Simulation summary

r²SCAN+rVV10 gives an inhibitor layer of butanal (bound by butanal → C4H7O* + ½ H2) on bare TiN(100) (1.78 nm² cell, 0.6 molecules per nm²) a mean interatomic distance of the C-Ti bonds to the surface of 2.63 Å, a mean interatomic distance of the O-Ti bonds to the surface of 1.99 Å, a mean Bader charge of the largest adsorbed fragment of a molecule of -0.69 e and a dipole moment change per cell with respect to the uninhibited surface (positive end outward = positive) of -0.22 e Å.